Calculated properties

Ba_Zr in baddeleyite (zirconium(IV) oxide) (total spin moment of 1 μB in the +1 charge state and 0 μB in the 0 charge state) was studied in HSE06 + one-dimensional multiphonon theory (remark: the same atoms are lower as another defect; the host also self-traps holes; from an extrapolated curve; near or past the s-wave limit, so it only shows fast capture; such values missed their lab check badly, and real capture can be far faster), where its direct MPE hole capture cross section at room temperature (initial charge 0) equals 1.9e-14 cm², its direct MPE hole capture cross section at 150 K (initial charge 0) equals 2.3e-14 cm², its direct MPE hole capture cross section at 450 K (initial charge 0) equals 1.7e-14 cm², its direct multiphonon rate coefficient for hole capture at room temperature into the defect with initial charge q = 0 equals 1.2e-07 cm³/s and its E_a of the hole-capture cross-section σ_p(T) around 300 K (initial charge state q = 0) equals -0.01 eV.
Mo on Si's site in 3C-SiC (space group F-43m) (net spin 1 μB at charge +1 and 2 μB at charge 0) was studied in HSE06 + one-dimensional multiphonon theory (remark: other routes probably dominate; such values missed their lab check badly, and real capture can be far faster), where its electron capture cross section by direct multiphonon emission at room temperature for the defect in charge state +1 equals 3.4e-22 cm², its electron capture cross section by direct multiphonon emission at 150 K for the defect in charge state +1 equals 5.7e-22 cm², its electron capture cross section by direct multiphonon emission at 450 K for the defect in charge state +1 equals 3.3e-22 cm², its electron trapping coefficient at room temperature via direct multiphonon emission, trap charge state +1 prior to capture equals 7.2e-15 cm³/s and its activation energy of the electron capture cross-section near 300 K, charge state +1 equals -0.01 eV.
A Hf_In-V_Ga pair in monoclinic InGaZnO4 (indium gallium zinc oxide) (space group P2/m, no. 10) (cation-ordered, 6-fold O-coordinated In site at a mean 2.19 Å, total moment 0 μB (charge +2) and 1 μB (charge +1), metastable at charges +2 and +1) was studied in HISS + one-dimensional multiphonon theory with HSE06 coupling (remark: the same atoms are lower as another defect; the spin is unsure; may be a broken-symmetry spin state; an unsure charge correction; from an extrapolated curve; such values missed their lab check badly, and real capture can be far faster), where its direct MPE hole capture cross section at room temperature (initial charge +1) equals 3e-18 cm².
Pt on Al's site in α-Al2O3 (space group R-3c) (net spin 1 μB at charge -2 and 0 μB at charge -3) was studied in r2SCAN + one-dimensional multiphonon theory with HSE06 coupling (remark: one charge is never the lowest (negative U); depends on where the coupling is taken; such values missed their lab check badly, and real capture can be far faster), where its electron capture cross section by direct multiphonon emission at room temperature for the defect in charge state -2 equals 4.7e-21 cm².
Within DD-r2SCAN + one-dimensional multiphonon theory with HSE06 coupling, an O_N-S_N pair in wurtzite gallium mononitride (space group P63mc, no. 186) (total spin moment of 1 μB in the +1 charge state and 0 μB in the 0 charge state) (remark: one charge is never the lowest (negative U); the pair isn't bound at some charges; one vibration describes it poorly; other routes probably dominate; near or past the s-wave limit, so it only shows fast capture; such values missed their lab check badly, and real capture can be far faster) is found to have an electron capture cross section by direct multiphonon emission at room temperature for the defect in charge state +1 of 1.7e-13 cm².
Within HSE06 + one-dimensional multiphonon theory, Cu_Ga in ZB gallium monoarsenide (total spin moment of 1 μB in the -1 charge state and 0 μB in the -2 charge state) (remark: from an extrapolated curve; other routes probably dominate; such values missed their lab check badly, and real capture can be far faster) is found to have a direct MPE hole capture cross section at room temperature (initial charge -2) of 3.4e-19 cm², a direct MPE hole capture cross section at 150 K (initial charge -2) of 3.3e-21 cm², a direct MPE hole capture cross section at 450 K (initial charge -2) of 7.7e-18 cm², a direct multiphonon rate coefficient for hole capture at room temperature into the defect with initial charge q = -2 of 5.3e-12 cm³/s and an E_a of the hole-capture cross-section σ_p(T) around 300 K (initial charge state q = -2) of 0.20 eV.
C on O's site in HfO2 (space group Pca21) (on the O site with 4 Hf neighbours at a mean 2.18 Å, net spin 0 μB at charge +4 and 1 μB at charge +3, in a metastable form at charge +4) was studied in HSE06 + one-dimensional multiphonon theory (remark: it has rearranged away from the named sites; from an extrapolated curve; other routes probably dominate; such values missed their lab check badly, and real capture can be far faster), where its electron capture cross section by direct multiphonon emission at room temperature for the defect in charge state +4 equals 1.8e-23 cm², its electron capture cross section by direct multiphonon emission at 150 K for the defect in charge state +4 equals 1e-24 cm², its electron capture cross section by direct multiphonon emission at 450 K for the defect in charge state +4 equals 4.6e-22 cm², its electron trapping coefficient at room temperature via direct multiphonon emission, trap charge state +4 prior to capture equals 1.6e-16 cm³/s and its activation energy of the electron capture cross-section near 300 K, charge state +4 equals 0.17 eV.
Within HSE06 + one-dimensional multiphonon theory, a C_O-V_O pair in alpha-quartz silicon(IV) oxide (space group P3221, no. 154) (total spin moment of 2 μB in the 0 charge state and 1 μB in the -1 charge state) (remark: the spin is unsure; from an extrapolated curve; such values missed their lab check badly, and real capture can be far faster) is found to have an electron capture cross section by direct multiphonon emission at room temperature for the defect in charge state 0 of 2.6e-23 cm², an electron capture cross section by direct multiphonon emission at 150 K for the defect in charge state 0 of 1.1e-23 cm², an electron capture cross section by direct multiphonon emission at 450 K for the defect in charge state 0 of 1.2e-22 cm², an electron trapping coefficient at room temperature via direct multiphonon emission, trap charge state 0 prior to capture of 4.3e-16 cm³/s and an activation energy of the electron capture cross-section near 300 K, charge state 0 of 0.07 eV.
Au on Zn's site in wurtzite ZnO (space group P63mc) (net spin 1 μB at charge +2 and 0 μB at charge +1) was studied in HSE06 + one-dimensional multiphonon theory (remark: such values missed their lab check badly, and real capture can be far faster), where its direct MPE hole capture cross section at room temperature (initial charge +1) equals 1.7e-19 cm², its direct MPE hole capture cross section at 150 K (initial charge +1) equals 2.6e-21 cm², its direct MPE hole capture cross section at 450 K (initial charge +1) equals 1.2e-18 cm², its direct multiphonon rate coefficient for hole capture at room temperature into the defect with initial charge q = +1 equals 1.6e-12 cm³/s and its E_a of the hole-capture cross-section σ_p(T) around 300 K (initial charge state q = +1) equals 0.14 eV.